4H-silicon carbide (P6₃mc, No. 186), palladium dopant on a silicon site, 4H polytype, hexagonal (h) Si site, charge +2, no free-carrier scattering, 1e20 defects/cm³, averaged over directions | r²SCAN + T-matrix and Boltzmann transport (remark: this method missed its lab check on dopants that give free carriers) | lattice thermal conductivity at room temperature with defect scattering from the mass difference only: 179 W/mK